[r2SCAN meta-GGA] SrFePuN3 [P21/m]: nearest neighbours (Fe–N) = 1.89 Å, nearest neighbours (Pu–N) = 2.24 Å, nearest neighbours (Sr–N) = 2.66 Å